Computed values

MgTiTaCuAl₄ (Pmm2) was studied in r²SCAN, where its cell volume per atom equals 16 Å^3/atom. Within r²SCAN, CsBaSb (P-43m) is found to have a mass per unit volume of 4.29 g/cm3 and a cohesion energy of 2.68 eV atom⁻¹.